First-principles data

## Ti$_2$MoPt (space group P4/mmm)
GGA-PBEsol results
cell volume per atom: 15.2 Å³ per atom

## ordered In$_{0.25}$Ga$_{0.75}$Te$_{0.25}$Se$_{0.75}$ (space group Cm)
HSE06+D3 results
cell volume per atom: 28.0 Å³ per atom

## GaSi3C3N (space group Pm)
DFT-LDA results
cell volume per atom: 10.4 Å³ per atom

## Sc$_2$Pd$_2$Ga (space group Immm)
GGA-PBEsol results
cell volume per atom: 17.7 Å³ per atom

## Li2Al2SeTe3 (space group C2)
AM05 results
cell volume per atom: 28.3 Å³ per atom

## ZrPd$_2$Cu (space group Pmmn)
GGA-PBEsol results
cell volume per atom: 15.2 Å³ per atom

## BaCa$_2$Mg (space group P4mm)
r²SCAN results
cell volume per atom: 42.6 Å³ per atom

## SnTaNbO$_6$ (space group Cm)
GGA-PBEsol results
cell volume per atom: 14.4 Å³ per atom

## ordered YInSe$_{0.5}$S$_{2.5}$ (space group Cm)
rev-vdW-DF2 results
cell volume per atom: 25.9 Å³ per atom

## Tl5Br4I (space group C2/m)
MACE-MPA-0 (machine-learned potential) results
cell volume per atom: 40.1 Å³ per atom

## YSnSbO6 (space group P-31m)
SevenNet-0 (machine-learned potential) results
cell volume per atom: 13.8 Å³ per atom

## B2 YAl
HSE results
cell volume per atom: 23.2 Å³ per atom

## TaNb$_6$Co$_6$ (space group R$\bar{3}$m)
PET-OMat-S (machine-learned potential) results
cell volume per atom: 14.4 Å³ per atom

## TiV3N (space group P4/mmm)
PET-OMAD-S (machine-learned potential) results
cell volume per atom: 12.2 Å³ per atom

## HfZr$_2$Ag (space group P4/mmm)
SevenNet-l3i5 (machine-learned potential) results
cell volume per atom: 21.7 Å³ per atom

## MoPt$_2$Cu (space group Cmmm)
optPBE-vdW results
cell volume per atom: 14.8 Å³ per atom